{"compound": "ordered Hf₀.₅Ti₀.₅Pd", "space_group": "I4/mmm", "method": "r2SCAN", "ΔH_f [eV/atom]": -0.56}
{"compound": "Li-Ni-Sn compound LiNiSn", "space_group": "P-62m", "method": "r2SCAN", "ΔH_f [eV/atom]": -0.18}